Si(100)-(2×1):Cl with one Cl on each dimer atom, etch step (*Ge)2(*SiCl)SiCl + Cl(g) → (*Ge)(*SiCl)SiCl2 + *Ge• (Cl• breaking the Si-Ge back bond, from the Si side; Ge in place of two of the site's Si neighbours), surface area of 1.18 nm² per cell / r2SCAN+rVV10 (remark: without the halogen atom's spin-orbit coupling) / zero-point correction to the adsorption energy before reaction: 0.01 eV
clean MgO(100), ligand transfer O* + PF5 → O-PF4* + F*, which hands F to a top Mg atom (originally bonded to 5 O), surface area of 1.41 nm² per cell / r2SCAN+rVV10 / zero-point correction to the adsorption energy before reaction: 0.05 eV
clean RuO$_2$(110), reaction H2S → SH* + H* (dissociative adsorption), A = 1.18 nm² per surface cell / r2SCAN+rVV10 (remark: r2SCAN+rVV10's magnetism here may be an artefact) / zero-point correction to the adsorption energy before reaction: 0.09 eV / zero-point correction to the reaction energy (from the separated reactants to the product): 0.16 eV
fluorinated (-111) facet of m-HfO$_2$ carrying 18.3 F per square nanometre, etch step HBr(g) → Br (on 1 Hf) + H (on 1 O), with the surface's Hf-F and Hf-F formed, and O-Hf and Hf-F parted (HBr splitting its H-Br bond, starting over Hf and O), surface area of 1.31 nm² per cell / r2SCAN+rVV10 (remark: the surface is metastable, as it has a lower form) / zero-point correction to the adsorption energy before reaction: 0.04 eV / zero-point correction to the reaction energy (from the separated reactants to the product): 0.13 eV
SrTiO$_3$(001) (tetragonal phase, TiO$_2$ termination, no adsorbates), etch step *TiBr + HBr(g) → *TiBr-Br + H (on 1 O) (HBr splitting its H-Br bond; once the site has reacted with 1 HBr), surface area of 1.21 nm² per cell / r2SCAN+rVV10 / zero-point correction to the adsorption energy before reaction: 0.04 eV
hydroxylated m-ZrO$_2$(001) (7.5 bridging OH nm⁻²), reaction O-H* + Ti(NMe2)4 → O-Ti(NMe2)3* + HNMe2 (first ligand exchange), in-plane supercell area of 1.07 nm² / r2SCAN+rVV10 (remark: crowded by its periodic images) / zero-point correction to the adsorption energy before reaction: 0.02 eV
hydroxylated bixbyite In2O3(111), with 3.4 bridging OH per nm², reaction OH* + AcOH → OAc* + H2O (surface group's replacement), 1.78 nm² cell / r2SCAN+rVV10 (remark: a more strongly bound state lies off this path) / zero-point correction to the adsorption energy before reaction: 0.01 eV
bare α-Al2O3(0001), reaction WCl5 → WCl4* + Cl* (dissociative adsorption), 1.37 nm² cell / r2SCAN+rVV10 (remark: includes a rearrangement of the surface) / zero-point correction to the adsorption energy before reaction: 0.04 eV
adsorbate-free rutile TiO$_2$(110), reaction TiCl4 → TiCl3* + Cl* (dissociative adsorption), A = 1.15 nm² per surface cell / r2SCAN+rVV10 (remark: sensitive to the slab's thickness) / zero-point correction to the adsorption energy before reaction: 0.02 eV / zero-point correction to the reaction energy (from the separated reactants to the product): 0.01 eV
F-terminated Ge(100)-(2×1) (one F per dimer atom), etch step (*Ge)GeF3 + H2O(g) → *GeH + GeF3(OH)(g) (H2O breaking the last Ge-Ge back bond; once the site has reacted with 2 F2), simulation cell of 1.28 nm² / r2SCAN+rVV10 / zero-point correction to the adsorption energy before reaction: 0.09 eV
clean NiO(100), etch step SF6(g) → 2 F (each on 1 Ni) + SF4 (on 1 Ni), where the SF4 is held only through its F, with no bond from its S to the surface (SF6 breaking its S-F bond), surface area of 1.38 nm² per cell / r2SCAN+rVV10 (remark: no Hubbard U) / zero-point correction to the adsorption energy before reaction: 0.01 eV / zero-point correction to the reaction energy (from the separated reactants to the product): -0.15 eV
otherwise clean GaN(10-10) slab with a single In atom in the nearest like top site that has no bond to the site, reaction NH3(g) + CH3* → NH2* + CH4(g) (exchange with a surface group; the molecule's H atom bonds to the surface group's C atom, and the rest of the molecule stays on the surface) at a surface Ga atom, H* on an N next to the site, 1.32 nm² cell / r2SCAN+rVV10 / zero-point correction to the adsorption energy before reaction: 0.13 eV / zero-point correction to the reaction energy (from the separated reactants to the separated products): 0.04 eV
amorphous Si3N4 with 4.3 NH2 and 4.3 NH per nm², etch step (*N)2(*NH)Si(OH) + H2O(g) → (*N)2Si(OH)2···*NH2 (H2O adding across the Si-N back bond (to *NH), with a neighbouring group of the surface as the proton's relay), at the Si that starts bonded to O at 1.64, N at 1.71, N at 1.79 and N at 1.86 Å, 1.16 nm² cell / r2SCAN+rVV10 (remark: one patch of a glass that a learned potential made; one site of one small amorphous model; the surface is metastable, as it has a lower form) / zero-point correction to the adsorption energy before reaction: 0.11 eV
H/3C-SiC(001)-2×1, reaction Cl(g) + H* → HCl(g) (abstraction by a radical) at a surface Si atom, A = 1.52 nm² per surface cell / r2SCAN+rVV10 (remark: an electron probably moves on adsorption; the surface has already gained unpaired spins) / zero-point correction to the adsorption energy before reaction: 0.03 eV
clean InAs(110), etch step *InF2 + F2(g) → *InF2-F + F (on 1 As and 1 In) (F2 splitting its F-F bond; once the site has reacted with 2 F2), surface area of 1.57 nm² per cell / r2SCAN+rVV10 / zero-point correction to the adsorption energy before reaction: 0.02 eV / zero-point correction to the reaction energy (from the separated reactants to the product): 0.04 eV
OH-covered wurtzite ZnO(0001) with 5.6 bridging OH groups per nm², reaction O-SnCl3* + H2O → O-SnCl2(OH)* + HCl (co-reactant's ligand exchange; following O-H* + SnCl4 → O-SnCl3* + HCl; the grafted Sn is bonded to one O and one OH of the surface), A = 1.08 nm² per surface cell / r2SCAN+rVV10 (remark: the polar slab has an unscreened field) / zero-point correction to the adsorption energy before reaction: 0.12 eV / zero-point correction to the reaction energy (from the separated reactants to the separated products): -0.06 eV
LaF$_3$(0001) surface, ligand transfer F* + AlCl(CH3)2 → Cl* + AlF(CH3)2, which hands Cl to a top La atom (originally bonded to 9 F; already with 2 Cl in place of as many F), surface area of 1.33 nm² per cell / r2SCAN+rVV10 / zero-point correction to the adsorption energy before reaction: 0.06 eV / zero-point correction to the reaction energy (from the separated reactants to the separated products): 0.01 eV
clean (110)-oriented AlSb surface, reaction Zn(C2H5)2(g) → ZnC2H5* + C2H5* (dissociative adsorption; ZnC2H5 goes to the Sb atom and C2H5 to the Al atom) at two bonded surface atoms (bare Al and bare Sb), A = 1.61 nm² per surface cell / r2SCAN+rVV10 / zero-point correction to the adsorption energy before reaction: -0.01 eV / zero-point correction to the reaction energy (from the separated reactants to the product): 0.01 eV